According to r²SCAN, the (011) facet of monoclinic niobium germanide Nb$_{19}$Ge$_{5}$ [P2/m, no. 10] has a surface energy of 2.20 J/m2.

At the r2SCAN+U level, the (010) facet of orthorhombic iron(III) niobate [Pmmn, no. 59] shows a surface energy of 0.68 J/m2.